First-principles data

Formula & Symmetry & Case & Method & M_tot per cell [Bohr magnetons] & Maximum local spin moment [Bohr magnetons] \\
\hline
CaInCl3 & Cmcm & In-site Zn (Zn_In), 1-in-6 replacement & optPBE-vdW & 1 & 0.375 \\